Calculated properties

Crystal, Symmetry, Case, Functional, Result
Zn₂TaN₃, Cmc2₁, "ion: Li, by: interstitial, directions: 1", "HSE06 (on a learned potential's structures, which DFT didn't relax again where its forces were small, with any size correction from that potential's own relaxations, and in HSE06's lattice)", "migration barrier for interstitial Li along the easiest path, by HSE06 0.622 eV"
Ag2HgGeTe3S, Cm, -, r²SCAN+rVV10, shear modulus 12 GPa; Young's modulus 32 GPa
ThIrSi₃(101) slab, I4mm, -, r²SCAN, surface energy 1.55 J/m2
ZnAlON(010) slab, Pca2₁, -, r²SCAN, ionization potential 5.77 eV